First-principles data

* CoNi₃Cu₂ intermetallic in P3m1, no. 156, (112̄0)-oriented surface, 4.9 Å film: GGA-PBEsol WF 4.56 eV
* Sc₆RuP₂ (scandium ruthenium phosphide) in P6̄2m, no. 189, (101̄0)-oriented surface, 18.5 Å film: r²SCAN WF 2.86 eV
* CaY₃ intermetallic, slab cut parallel to the (0001) plane, about 11 Å thick ({0001} on the underlying hexagonal axes), with La for the outermost Ca: LDA WF 3.59 eV
* Ta2Nb5 in I4/mmm, (110) surface, 6.9 Å film: HSE06 WF 4.81 eV
* ordered Ti₂Ge₀.₅Si₀.₅ (101) surface in P4/mcc, no. 124, 9.6 Å film: r²SCAN WF 3.63 eV
* NbW2Mo3 in Cmmm, (010) surface, 9.5 Å film: HISS WF 3.72 eV
* TaNbMnB4 in Imm2, (010) surface, 4.8 Å film: r²SCAN (remark: doubtful) WF 4.78 eV
* HfNb₂Ga₂ intermetallic in P4/mbm, no. 127, (100)-oriented surface, 10.5 Å film: r²SCAN WF 3.94 eV
* MgPtAgGa intermetallic in F4̄3m, no. 216, (110)-oriented surface, 4.5 Å film: r2SCAN+SOC WF 3.73 eV
* VCu2 in P6/mmm, (10-10) surface, 10.7 Å film: OFR2 WF 5.06 eV
* Mg₃La₃AuIn₂ intermetallic in P6̄2m, no. 189, (101̄0)-oriented surface, 6.6 Å film: HSE03 WF 2.73 eV
* TiNbSi (titanium niobium silicide) in P6̄2m, no. 189, (101̄0)-oriented surface, 17.6 Å film: r²SCAN WF 4.15 eV
* TaW6 in I4/mmm, (101) surface, 9.4 Å film: r2SCAN+SOC WF 4.12 eV
* Fe2Co2Ge, (0001) film, about 12 Å thick (on the ordered crystal's own axes): GAM WF 3.79 eV
* TaGeSb (100) surface in P4/nmm, no. 129, 5.6 Å film: HISS+SOC WF 4.77 eV
* La₅AgZn₄ intermetallic, slab cut parallel to the (110) plane, about 8 Å thick, with Li for the outermost Ag: SOGGA WF 3.12 eV
* Heusler HfNi2Al in Fm-3m, (110) surface, 4.3 Å film: r²SCAN WF 4.01 eV
* Pd₅In₂Ge (palladium indium germanide) in Pbam, no. 55, (100)-oriented surface, 5.6 Å film: HSE06 WF 4.53 eV
* Pt₄Cu intermetallic in I4/m, no. 87, (110)-oriented surface, 4.3 Å film: r2SCAN+SOC WF 5.50 eV
* Mg₃RhAg₂ intermetallic in P4/mmm, no. 123, (101)-oriented surface, 9.1 Å film: HSE06 WF 3.79 eV
* Zr₅Zn intermetallic in P4/mmm, no. 123, (110)-oriented surface, 4.5 Å film: GGA-PBEsol WF 3.99 eV
* Ge3S2Se4, sheet: LDA (remark: doubtful: the result may owe much to the strain of another method's geometry) WF 5.80 eV
* Ni₃Cu₂Ga intermetallic in Cmmm, no. 65, (010)-oriented surface, 10.9 Å film: r2SCAN+rVV10 WF 4.83 eV
* ScAg₈ intermetallic in I4/mmm, no. 139, (110)-oriented surface, 12.2 Å film: HSE06 WF 3.97 eV
* InNiBi intermetallic in F4̄3m, no. 216, (110)-oriented surface, 6.7 Å film: r²SCAN WF 4.40 eV
* Zr2CoGa in P21/m, (010) surface, 3.7 Å film: r2SCAN+rVV10 WF 3.98 eV
* SrCoSi (strontium cobalt silicide) in P4/nmm, no. 129, (100)-oriented surface, 7.7 Å film: r2SCAN+rVV10 WF 3.28 eV
* Sc4Pt2CuZn, (11-20) film, about 9 Å thick ({110} on the underlying cubic axes), with Au for the outermost Cu: HSE06 WF 3.74 eV
* Ba5Sr4Mg in P4/mmm, (110) surface, 6.1 Å film: LDA WF 0.95 eV
* MnAu₂Ga intermetallic in Fm3̄m, no. 225, (110)-oriented surface, 4.5 Å film: PBEsol+SOC WF 4.69 eV
* Hf₂O (hafnium oxide) in Pnnm, no. 58, (010)-oriented surface, 8.5 Å film: GGA-PBEsol WF 4.00 eV
* Y₅RuCu₄ intermetallic in P4/mmm, no. 123, (101)-oriented surface, 10.0 Å film: HSE06 WF 3.39 eV